Task: estimate the r²SCAN+rVV10 result for Zn₃Po₂Se (space group Cc).
Answer: Fermi-level density of states g(EF) in the presence of SOC 0.004 per eV per atom

Q: What does r²SCAN give for the Y-Ir-Zn-Al compound Y₂Ir₂ZnAl (space group Ibam)?
A: The Fermi-level density of states g(EF) in the presence of SOC is 0.57 per eV per atom and the atomization energy per atom with SOC is 5.16 eV/atom.

Q: What does r²SCAN give for YRuSb (space group Pnma)?
A: The Fermi-level density of states g(EF) in the presence of SOC is 0.37 per eV per atom.

Q: What does r²SCAN+rVV10 give for La₄GaTe₂Se (space group P2/m)?
A: The Fermi-level density of states g(EF) in the presence of SOC is 0.50 per eV per atom.

Q: What does r²SCAN give for CaAu11Ge (space group C2/m)?
A: The Fermi-level density of states g(EF) in the presence of SOC is 0.30 per eV per atom.

Task: estimate the r²SCAN result for the Pt-Sn compound Pt₃Sn₄ (space group C2/m).
Answer: Fermi-level density of states g(EF) in the presence of SOC 0.31 per eV per atom

Q: What does r²SCAN give for Ti3W3B4 (space group Amm2)?
A: The Fermi-level density of states g(EF) in the presence of SOC is 0.31 per eV per atom and the atomization energy per atom with SOC is 6.80 eV/atom.

Q: What does r²SCAN give for LiY2Ir (space group Fm-3m)?
A: The Fermi-level density of states g(EF) in the presence of SOC is 0.49 per eV per atom and the atomization energy per atom with SOC is 4.62 eV/atom.

Q: What does r²SCAN give for the potassium zinc actinium fluoride K₂Zn₃AcF₁₂ (space group R-3m)?
A: The Fermi-level density of states g(EF) in the presence of SOC is 0.43 per eV per atom.

Task: estimate the r²SCAN result for the Ti-Co-Ir compound Ti₄Co₃Ir (space group R-3m).
Answer: Fermi-level density of states g(EF) in the presence of SOC 0.67 per eV per atom and atomization energy per atom with SOC 5.44 eV/atom

Task: estimate the r²SCAN result for Ti2Ir3Al (space group Cmmm).
Answer: Fermi-level density of states g(EF) in the presence of SOC 0.82 per eV per atom and atomization energy per atom with SOC 6.27 eV/atom

Task: estimate the r²SCAN result for the lanthanum cobalt iridium germanide LaCoIrGe₂ (space group I-4m2).
Answer: Fermi-level density of states g(EF) in the presence of SOC 0.55 per eV per atom

Task: estimate the r²SCAN result for Mg2Ag2Au3 (space group C2/m).
Answer: Fermi-level density of states g(EF) in the presence of SOC 0.24 per eV per atom

Q: What does r²SCAN give for BaPtAsO6 (space group P312)?
A: The Fermi-level density of states g(EF) in the presence of SOC is 0.13 per eV per atom.

Q: What does r²SCAN give for the Pd-Au-Zn compound PdAu₂Zn₈ (space group Imm2)?
A: The Fermi-level density of states g(EF) in the presence of SOC is 0.25 per eV per atom.

Q: What does r²SCAN give for the Co-Ir compound CoIr₂ (space group Pnma)?
A: The Fermi-level density of states g(EF) in the presence of SOC is 1.02 per eV per atom and the atomization energy per atom with SOC is 5.76 eV/atom.

Task: estimate the r²SCAN result for the La-Ir-Cu compound La₂Ir₅Cu₅ (space group Pmmm).
Answer: Fermi-level density of states g(EF) in the presence of SOC 0.57 per eV per atom and atomization energy per atom with SOC 5.31 eV/atom

Task: estimate the r²SCAN result for Hf2Mo3Cr (space group R-3m).
Answer: Fermi-level density of states g(EF) in the presence of SOC 0.57 per eV per atom

Task: estimate the r²SCAN result for Ir3Te2Se6 (space group R-3).
Answer: Fermi-level density of states g(EF) in the presence of SOC 0.41 per eV per atom

Q: What does r²SCAN give for the Ti-Au-Ga compound Ti₂AuGa₃ (space group Imm2)?
A: The Fermi-level density of states g(EF) in the presence of SOC is 0.31 per eV per atom.

Task: estimate the r²SCAN result for the platinum gallium antimonide Pt₉Ga₂Sb (space group P4/mmm).
Answer: Fermi-level density of states g(EF) in the presence of SOC 0.44 per eV per atom

Q: What does r²SCAN give for AlB2-type YbSi₂?
A: The Fermi-level density of states g(EF) in the presence of SOC is 0.47 per eV per atom.

Q: What does r²SCAN give for the Ba-Ag-Au-Zn compound Ba₂AgAuZn (space group P2₁/m)?
A: The Fermi-level density of states g(EF) in the presence of SOC is 0.57 per eV per atom.

Task: estimate the r²SCAN result for Pa₂GeAs₃ (space group P-4m2).
Answer: Fermi-level density of states g(EF) in the presence of SOC 0.58 per eV per atom